Calculated properties

Sn_I (site 3 of 4) in BaPdI4O12 (P1, No. 1) (12.5% Sn) was studied in LDA, where its net spin moment of the cell equals 1 μB and its largest spin moment on one atom equals 0.360 μB. ZrMo2SiC4 (P3m1, No. 156) was studied in r2SCAN+rVV10, where its density of states within about 0.2 eV of the Fermi level equals 0.320 states/eV per atom. Within vdW-DF-cx, the (010) Sr2PdCuAs4 surface (Amm2, No. 38) (11.0 Å film) is found to have a work function of 3.33 eV. Within SCAN0, In3AlSb3As (Amm2, No. 38) is found to have a calculated band gap of 1.04 eV. Within SevenNet-0 (machine-learned potential), RuFeRhGa (F-43m, No. 216) is found to have a formation energy of -0.31 eV/atom. Ga substituting for Si in MgCu2SiSe3Te (Cm) (1 in 4) was studied in HSE06, where its calculated widest gap near the Fermi level equals 1.665 eV and its calculated gap between filled and empty levels equals 0.000 eV. the (11-20) KCuCl2 surface (R-3m, No. 166) (9.7 Å film) was studied in PBEsol+D3(BJ), where its calculated band gap equals 3.11 eV. Neutral V_Ca (next to 3 Ca, 12 Ni and 1 Y) in Ca3YNi8 (Cm, No. 8) (36-atom cell, from the pure elements) was studied in r2SCAN, where its formation energy equals 0.71 eV.